With PET-MAD-S 1.6+D3(BJ) (machine-learned potential), we obtain for Bi4SeSTe4 in #12 (C2/m atomic arrangement with 67% mixed pairs) an energy per atom referenced to the Pm atomic arrangement of -0.003 meV per atom.
With r2SCAN meta-GGA, we obtain for RhNiSi3Ge in #8 an energy per atom referenced to the Pm atomic arrangement of 7.037 meV per atom.
Calculations on Li2C2N2SeS in #1 (P1 atomic arrangement with 67% mixed pairs) with r2SCANh (remark: doubtful: it includes the strain energy of another functional's geometry) yield an energy per atom referenced to the Pm atomic arrangement of -0.410 meV per atom.
With DFT (PBEsol), we obtain for AlInGa2PSb3 in #1 (P1 atomic arrangement with 50% mixed pairs) an energy per atom referenced to the Pm atomic arrangement of -1.651 meV per atom.
With HSE12, we obtain for Hf3TiRh4Si4 in #9 (remark: doubtful: it includes the strain energy of another functional's geometry) an energy per atom referenced to the Pm atomic arrangement of 1.789 meV per atom.
Calculations on ZnInGaSnN4 in Aem2 (Cm order with 100% unlike pairs) with DFT (PBEsol) yield an energy per atom referenced to the Pm atomic arrangement of -39.55 meV per atom.
With Hartree-Fock, we obtain for Cs4Pd2Te3Se in #12 (Cm atomic arrangement with 0% mixed pairs) (remark: doubtful: it includes the strain energy of another functional's geometry) an energy per atom referenced to the Pm atomic arrangement of 3.529 meV per atom.
With SevenNet-l3i5 (machine-learned potential), we obtain for Co3RuNi4Si4 in #9 (remark: doubtful: it relaxed to a cell whose proportions differ from the given one's by over 8%) an energy per atom referenced to the Pm atomic arrangement of 9.401 meV per atom.